DFT (r2SCAN) predicts that Pt4RbSi4 in I4/m has a density of 9.82 g/cm³, an energy above competing phases of -70 meV/atom, a cohesive energy of 5.40 eV/atom and a states at Fermi level of 0.12 per eV per atom.

the learned potential PET-OMATPES, at its own relaxed structure and not DFT's predicts that CsCrICl2 in P42/mnm has a volume in a learned potential, at its own relaxed structure of 31.76 Å³ per atom, a formation energy in a learned potential, at its own relaxed structures of -1.563 eV per atom and an energy above rivals in a learned potential, at its own relaxed structures of 61 meV per atom.

DFT (r2SCAN) gives TcCaO3 in R-3c a formation energy of -2.4 eV per atom.

hybrid DFT (HSE06) predicts that TaMgLiO4 in Cmcm has a computed least direct gap of 6.18 eV.